* Rb-Au-Tl compound Rb₂Au₃Tl [Pmma, No. 51], r2SCAN structure, axes a < b < c: PBEsol + Boltzmann transport with a constant mean free path (remark: not checked against measurements) three-axis average of the transverse orbital MR at a field-mean free path product of 100 T nm 3.3 %, three-axis average of the transverse orbital MR at a field-mean free path product of 1000 T nm 140 %, longitudinal Lorentz-force magnetoresistance Δρ/ρ0 (three-axis mean, B × mean free path = 100 T nm) 1.2 %, longitudinal Lorentz-force magnetoresistance Δρ/ρ0 (three-axis mean, B × mean free path = 1000 T nm) 17 %
* gas-phase reaction AlMe2Cl → AlMeCl + Me: a collision-limit estimate on ωB97M-V//PBE0-D3(BJ) (remark: not checked against measurements) log10 of the upper-bound first-order rate constant (s⁻¹) in the high-pressure limit at 200 °C -21.3, log10 of the upper-bound first-order rate constant (s⁻¹) in the high-pressure limit at 300 °C -14.4, log10 of the upper-bound first-order rate constant (s⁻¹) in the high-pressure limit at 400 °C -9.6
* SiH₄* dissociation to SiH₃* + H* on Si/Ir(111) with 7.8 Si atoms/nm², 1.03 nm² cell: harmonic transition-state theory on optB88-vdW//rev-vdW-DF2 (remark: the same calculation in rev-vdW-DF2 missed its lab check on clean surfaces' barriers) log10(kf/s⁻¹) at 200 °C 7.3, log10(kf/s⁻¹) at 300 °C 8.1, log10(kf/s⁻¹) at 400 °C 8.6, log10(k_rev/s⁻¹) at 300 °C, per site at unit coverages 1.0, log10 of the reaction probability per incident gas molecule at 300 °C -3.5
* wurtzite Zn₀.₆₇Mg₀.₃₃O with lanthanum substituted on 12.5% of cation sites and a compensating cation-vacancy concentration of 6.25% of cation sites, stress-free, one quasi-random Zn23Mg16La6O48 cell: r²SCAN+rVV10 (Z*11 + Z*22)/2 of Zn, mean, with axis 3 along c 2.00 e, mean c-axis Born effective charge of Zn 2.03 e, (Z*11 + Z*22)/2 of Mg, mean, with axis 3 along c 1.92 e, mean c-axis Born effective charge of Mg 2.04 e, (Z*11 + Z*22)/2 of La, mean, with axis 3 along c 3.89 e, mean c-axis Born effective charge of La 3.86 e
* ligand-transfer intermediate in the gas-phase reaction WCl₅ + AlH₃ → WHCl₄ + AlH₂Cl, doublet, with both the old and the new bonds, off the path: ωB97X-D3(BJ) (ωB97X-V for some structures) entropy relative to the separated reactants at 298 K and 1 bar -145.4 J/(mol K)
* BuPO3H2 adsorbed on TiN(111), with a full layer of O in the places of the next N, coverage 0.68 per nm², intact: rev-vdW-DF2 (remark: not checked against measurements; an idealized termination; at best metastable, as a reacted form is lower in r2SCAN+rVV10; a bond of the surface opens) adsorption energy, negative when adsorption is favourable -1.86 eV
* RuAl(110) (clean surface), surface Al atom (bonded to 6 Ru and 4 Al, and to Ru of the adsorbate; level with the adsorbate-free surface's top heavy atom; one of 2 alike) beside reacted RuCp2 (split into C10H9Ru (on Al and Ru) and H (on Ru)), coverage 1.00 per nm²: RPBE ΔSCF on r²SCAN+rVV10 geometries (remark: its lab check passed, but had no case like this; other products may be lower) binding energy offset of the aluminum 2p3/2 photoemission peak from the substrate's own peak 0.39 eV
* second transition state in the aqueous oxidation of the Ge-Ge bond of Ge(GeH3)(OH)2-GeH3 (a cluster model of germanium) by ClO⁻, 3 further explicit waters, etchant at 1 mol/L, multistep oxidation; at this point: Ge-O forms, Ge-Ge breaks and O-Cl breaks: B3LYP-D4/C-PCM interatomic distance r(Ge-Ge) for the bond to the departing group 2.573 Å, imag. freq. (abs. value) 389 cm^-1
* interstitial H in a non-crystalline In-Ga-Zn mixed oxide (In:Ga:Zn = 10:1:1 by moles of metal), charge +1, as a hydroxyl whose O is bonded to In at 2.16 Å, In at 2.22 Å, In at 2.46 Å, with the next O 2.13 Å from H: r²SCAN (remark: a learned potential made the glass; this method's wavenumbers just missed their lab check) calculated harmonic O-H stretch frequency 3664 cm^-1, O-H bond length 0.970 Å, QB(H) 0.58 e
* amorphous SiO₂ with 4.1 OH per 100 Å² of surface, HfCl4 adsorbed on a full inhibitor layer of bis(dimethylamino)dimethylsilane (bound by SiMe2(NMe2)2 + H* → SiC4H12N* + C2H7N; 2.1 per nm²), less one molecule per cell,, 1.45 nm² cell, gas at 10 Pa: transition-state theory on r²SCAN+rVV10 (remark: not checked against measurements; one patch of a glass that a learned potential made; the reference layer relaxed to a lower form; the slab has a lower form; with estimated vibrations) log10 of the equilibrium fractional coverage by the intact molecule at 250 °C, ignoring reactions -2.6
* P-doped Si₃Ge (P-4m2, 2.08% of Si sites substituted, 7.5×10²⁰ cm⁻³), ordered alloy, periodic array of neutral dopants, site beside 4 Si, at the undoped r2SCAN lattice, site symmetry -42m, no spin-orbit coupling: r²SCAN (remark: not checked against measurements; another form is close in energy, and other methods may prefer it) shift of the valence band maximum on doping, referenced to the host atomic cores -0.056 eV, spectral weight retained by the valence band edge 99 %, P contribution to the valence band maximum 1.4 %, host-core-aligned shift of the conduction band minimum (CBM) with doping -0.026 eV, remaining spectral weight at the bottom of the conduction band 100 %, P contribution to the conduction band minimum 1.1 %
* gas-phase ion-pair formation e⁻ + tBu-dad → (CH3)2CNCHCHNC(CH3)3⁺ (rearranged) + CH3⁻ + e⁻, parent molecule: 1,4-di-tert-butyl-1,4-diazabutadiene: B2GP-PLYP-D3(BJ)//ωB97X-D3(BJ) (remark: not checked against measurements) 0 K thermochemical threshold energy 8.18 eV
* hydroxylated m-HfO₂(001) (7.6 μ-OH per nm²), band of the bend of OH bonded to two Hf (the 3rd highest in wavenumber of 3 such; 2 modes per cell) at the reacting site before the step O-H* + SiMe3(NMe2) → O-SiMe3* + HNMe2, 1.1 nm² cell: rev-vdW-DF2 (remark: such values missed their lab check in r2SCAN+rVV10; less sure, as it couples to atoms that were held) intensity-weighted centroid of the harmonic frequencies 638 cm^-1
* hydroxylated monoclinic ZrO2(-111), with 4.5 bridging OH per nm², reaction [C4H10O3P]H* + MoO2Cl2 → [C4H10O3P]MoOCl2(OH)* at a full inhibitor layer of butylphosphonic acid (bound by BuPO3H2 + OH* → PC4H10O3* + H2O; 4.5 per nm²), less one molecule per cell,, 1.33 nm² cell, gas at 10 Pa: transition-state theory on r²SCAN+rVV10 (remark: not checked against measurements; an unconfirmed saddle; the reference layer relaxed to a lower form; with estimated vibrations) log10 of the pre-exponential factor for the reaction from the adsorbed state in s⁻¹ at 400 °C 13.2, log10 of the first-order rate constant for reaction of the adsorbed species, in s⁻¹, at 400 °C 0.4
* Y-doped tetragonal (P42/nmc) HfO₂ with Y on 6.25% of cation sites and compensating vacancies on 1.56% of O sites, clamped to the polar phase's (001) plane at -3% biaxial strain, in its own lowest orientation, one quasi-random Hf30Y2O63 cell: PBEsol (remark: not checked against measurements) average ion-clamped dielectric constant ε∞ 5.13
* Ir(111)/Si-terminated 3C-SiC(111) coincidence interface containing N, one solute atom per 0.77 nm², matched at 4:3 surface cells, rotated by 30°, SiC strained by 1.9% and 1.9%: PBEsol (remark: the same calculation in r2SCAN missed its lab check; an idealized interface, with no sites tried inside the SiC; the conductor would break within itself first) Rice-Wang strengthening energy per solute atom (positive = strengthening, negative = embrittling), solute remaining on the Ir surface -1.59 eV
* removal of one hydrogen atom from an isolated LaH₂(OH) molecule to leave LaH(OH): r²SCAN-D4//ωB97X-D3(BJ) (remark: not checked against measurements) BDE at 0 K 2.75 eV
* Mo [Im-3m], free-standing 0.89 nm thick (110) film, 4 atomic layers, 300 K, current along [1-1-1], by projection on atomic spheres: r²SCAN relative contribution of atomic layer 1 from the top to the ballistic conductance 32.3 %, relative contribution of atomic layer 2 from the top to the ballistic conductance 17.7 %
* 4H-SiC(0001) with each surface Si atom singly terminated by hydrogen, band of the bend of SiH bonded to three C (24 modes per cell), 1.0 nm² cell: PBEsol (remark: not checked against measurements) infrared band strength per cell for out-of-plane polarisation 0.0 km/mol
* the gas-phase dissociative ionization e⁻ + InMeF2 → InF2⁺ + CH3 + 2 e⁻: PBE0-D3(BJ)//ωB97X-D3(BJ) (remark: not checked against measurements) 0 K thermochemical threshold energy 11.66 eV
* complexation of aqueous [Si(OH)₄] by C₆H₆O₃ to form [Si(C₆H₅O₃)(OH)₃] with loss of H₂O, ligand, in any protonation state: maltolate: PBE0-D3(BJ)/SMD//B3LYP-D4 with no outer waters (remark: not checked against measurements, and ωB97M-V/SMD's mean absolute error on binding constants is 8.1 log units) log10(Keq) at T = 25 °C -2.3
* Au-Cd compound Au₃Cd [Pm3̄m, No. 221], r2SCAN structure: PBEsol + Boltzmann transport with a constant mean free path (remark: not checked against measurements) three-axis average of the transverse orbital MR at a field-mean free path product of 100 T nm 2.3 %, three-axis average of the transverse orbital MR at a field-mean free path product of 1000 T nm 41 %, longitudinal Lorentz-force magnetoresistance Δρ/ρ0 (three-axis mean, B × mean free path = 100 T nm) 1.2 %, longitudinal Lorentz-force magnetoresistance Δρ/ρ0 (three-axis mean, B × mean free path = 1000 T nm) 17 %
* amorphous Ga-Zn oxide (Ga:Zn = 1:2), Zn atom (bonded to 4 O; 3.08 Å from the defect) at an O vacancy holding two H (charge 0; as two H on metals; the missing O was bonded to 1 Ga and 3 Zn; nearest metals Zn at 1.6 Å, Ga at 1.9 Å, Zn at 1.9 Å, Zn at 3.0 Å and Zn at 3.2 Å): r²SCAN (remark: such values missed their lab check; a learned potential made the glass) ⁶⁷Zn NMR quadrupolar coupling parameter C_Q 37.1 MHz, quadrupole asymmetry parameter η 0.32
* SiBr₂ on the silicon-terminated (021) surface of C49-phase TiSi₂ (lattice parameters a < c < b): detailed balance with unit sticking on RPBE//rev-vdW-DF2 (remark: the same calculation in rev-vdW-DF2 missed its lab check on binding energies; some starts fell apart, so it may be short-lived) lg(k_des/s⁻¹) at T = 200 °C 2.5, lg(k_des/s⁻¹) at T = 300 °C 5.0, lg(k_des/s⁻¹) at T = 400 °C 6.7